DFT results

When VNiAl [Cmcm] is calculated with r²SCAN, the largest local moment is 0.89 μ_B, the magnetic polarization J is 0.00 T, the abs(P(EF)) is 0.00 % and the FM stabilisation energy against the most favourable competing order is -15 meV per magnetic atom.